First-principles data

orthorhombic Hf₃ZrO₈ (No. 38) was studied in LDA (VWN), where its effective mass of electrons equals 0.81 mₑ.

Within LAK, YNbO4 (Cmmm) is found to have an effective mass of electrons of 0.94 mₑ.

cubic KCaZrBiO₆ (No. 216) (lattice fixed to that of KCaZrNbO₆) was studied in AM05, where its effective mass of electrons equals 0.33 mₑ.

Within DFT-PBEsol, TiWO5 (I4mm) (remark: doubtful) is found to have an effective mass of electrons of 0.37 mₑ.

cubic Sr₂HfPbO₆ (No. 225) was studied in LAK (remark: doubtful), where its effective mass of electrons equals 0.35 mₑ.

Within DFT-r2SCAN, monoclinic YSc₂GaN₄ (No. 12) is found to have an effective mass of electrons of 0.30 mₑ.

Within r2SCAN+D3(BJ)-ATM, rhombohedral SbScSe₂Te (No. 160) (remark: doubtful) is found to have an effective mass of electrons of 0.54 mₑ.

GaAl3N2P2 (Pm) was studied in DFT-PBE, where its effective mass of electrons equals 0.23 mₑ.

Within DFT-r2SCAN, trigonal HgZn₂S₃ (No. 156) is found to have an effective mass of electrons of 0.15 mₑ.

Within PBE+D3(BJ), trigonal Al₄SeS₃ (No. 156) is found to have an effective mass of electrons of 0.51 mₑ.

Within DFT-r2SCAN, Cu2HgSiTe4 (Aem2) is found to have an effective mass of electrons of 0.06 mₑ.

GaAlAsSb (P3m1) was studied in DFT-PBEsol, where its effective mass of electrons equals 0.10 mₑ.

monoclinic In₃Al₃PAs₅ (No. 8) (-1.5% strain applied along the [001] axis) was studied in DFT (LDA), where its effective mass of electrons equals 0.05 mₑ.

monoclinic Mg₆CdZnO₈ (No. 12) was studied in DFT-PBE, where its effective mass of electrons equals 0.33 mₑ.

monoclinic Mg₃HgS₃Se (No. 6) was studied in DFT-PBEsol, where its effective mass of electrons equals 0.18 mₑ.

Within DFT-PBEsol, orthorhombic barium indate (-2% strain applied along the [100] axis) is found to have an effective mass of electrons of 0.26 mₑ.